{"formula": "fluorinated monoclinic HfO2(001), with 7.6 bridging F per nm²", "case": "F atom (bonded to Hf of the surface) of reacted SiF4 (split into F3Si (on Hf and O) and F (on Hf)), coverage 0.95 per nm²", "xc": "r²SCAN ΔSCF on r²SCAN+rVV10 geometries", "remark": "its lab check passed, but had no case like this; one of several forms of this termination; the surface is metastable, as it has a lower form; other products may be lower", "BE(F 1s) relative to E_vac of the surface prior to adsorption (single-line experimental calibration) [eV]": 689.89}